Calculated properties

Within DFT (r2SCAN), RuAgRh2 (P3m1) is found to have a direction-averaged ρλ of 6.527 10⁻¹⁶ Ω m², a (ρλ)_ab of 5.483 10⁻¹⁶ Ω m², a (ρλ)_c of 10.53 10⁻¹⁶ Ω m², a νH of 0.343, a longitudinal sound velocity vl (polycrystalline) of 5.198 km/s and a polycrystalline shear wave velocity of 2.542 km/s.
Within DFT-PBEsol, Al2NiRu (P4/mmm) is found to have a direction-averaged ρλ of 12.17 10⁻¹⁶ Ω m², a (ρλ)_ab of 10.57 10⁻¹⁶ Ω m², a (ρλ)_c of 17.50 10⁻¹⁶ Ω m², a νH of 0.262, a longitudinal sound velocity vl (polycrystalline) of 6.897 km/s and a polycrystalline shear wave velocity of 3.916 km/s.
Within DFT-PBEsol, TiWC (P3m1) is found to have a direction-averaged ρλ of 43.77 10⁻¹⁶ Ω m², a (ρλ)_ab of 49.34 10⁻¹⁶ Ω m², a (ρλ)_c of 35.72 10⁻¹⁶ Ω m², a νH of 0.291, a longitudinal sound velocity vl (polycrystalline) of 6.216 km/s and a polycrystalline shear wave velocity of 3.377 km/s.
Mo3Nb (P4/mmm) was studied in DFT-PBEsol, where its direction-averaged ρλ equals 7.480 10⁻¹⁶ Ω m², its (ρλ)_ab equals 7.410 10⁻¹⁶ Ω m², its (ρλ)_c equals 7.624 10⁻¹⁶ Ω m², its νH equals 0.310, its longitudinal sound velocity vl (polycrystalline) equals 6.362 km/s and its polycrystalline shear wave velocity equals 3.340 km/s.
Within DFT-PBEsol, L10 PtZn (P4/mmm) is found to have a direction-averaged ρλ of 10.40 10⁻¹⁶ Ω m², a (ρλ)_ab of 12.56 10⁻¹⁶ Ω m², a (ρλ)_c of 7.736 10⁻¹⁶ Ω m², a νH of 0.338, a longitudinal sound velocity vl (polycrystalline) of 4.423 km/s and a polycrystalline shear wave velocity of 2.190 km/s.
HfNbSi2 (P4/mmm) was studied in DFT-PBEsol, where its direction-averaged ρλ equals 11.99 10⁻¹⁶ Ω m², its (ρλ)_ab equals 12.54 10⁻¹⁶ Ω m², its (ρλ)_c equals 11.02 10⁻¹⁶ Ω m² and its νH equals 0.334.
Within DFT (r2SCAN), Ir2PtRh (I4/mmm) is found to have a direction-averaged ρλ of 4.077 10⁻¹⁶ Ω m², a (ρλ)_ab of 3.993 10⁻¹⁶ Ω m², a (ρλ)_c of 4.256 10⁻¹⁶ Ω m², a νH of 0.278, a longitudinal sound velocity vl (polycrystalline) of 5.300 km/s and a polycrystalline shear wave velocity of 2.940 km/s.
Within DFT-PBEsol, AlZrC2 (R-3m) is found to have a direction-averaged ρλ of 7.872 10⁻¹⁶ Ω m², a (ρλ)_ab of 7.470 10⁻¹⁶ Ω m², a (ρλ)_c of 8.823 10⁻¹⁶ Ω m², a νH of 0.318, a longitudinal sound velocity vl (polycrystalline) of 7.796 km/s and a polycrystalline shear wave velocity of 4.025 km/s.
Within DFT-PBEsol, NNbZr (P3m1) is found to have a direction-averaged ρλ of 27.42 10⁻¹⁶ Ω m², a (ρλ)_ab of 30.23 10⁻¹⁶ Ω m², a (ρλ)_c of 23.12 10⁻¹⁶ Ω m², a νH of 0.300, a longitudinal sound velocity vl (polycrystalline) of 6.750 km/s and a polycrystalline shear wave velocity of 3.608 km/s.
Within DFT (r2SCAN), α-B2Mo is found to have a direction-averaged ρλ of 5.202 10⁻¹⁶ Ω m², a (ρλ)_ab of 5.543 10⁻¹⁶ Ω m², a (ρλ)_c of 4.631 10⁻¹⁶ Ω m², a νH of 0.266, a longitudinal sound velocity vl (polycrystalline) of 8.557 km/s and a polycrystalline shear wave velocity of 4.834 km/s.
Within DFT-PBEsol, AgRh3 (P4/mmm) is found to have a direction-averaged ρλ of 6.093 10⁻¹⁶ Ω m², a (ρλ)_ab of 5.394 10⁻¹⁶ Ω m², a (ρλ)_c of 8.221 10⁻¹⁶ Ω m², a νH of 0.293, a longitudinal sound velocity vl (polycrystalline) of 5.520 km/s and a polycrystalline shear wave velocity of 2.989 km/s.
Within DFT-PBEsol, B2TiV (P4/mmm) is found to have a direction-averaged ρλ of 8.506 10⁻¹⁶ Ω m², a (ρλ)_ab of 8.573 10⁻¹⁶ Ω m², a (ρλ)_c of 8.376 10⁻¹⁶ Ω m², a νH of 0.260, a longitudinal sound velocity vl (polycrystalline) of 8.834 km/s and a polycrystalline shear wave velocity of 5.028 km/s.